At the ωB97M-V/SMD//B3LYP-D4 level, TS1 for In–P bond cleavage in In(OH)2(H2O)-PH2 (InP cluster model) by aqueous OH⁻ (3 further explicit waters, etchant at 1 mol/L, hydrolysis; at this point: In-P breaks) shows a bond order (Wiberg) of the In–P linkage to the departing fragment of 0.17, a partial charge on the central In from IAO population analysis of 1.52 e and a net atomic charge of the leaving P from IAO population analysis of -0.65 e.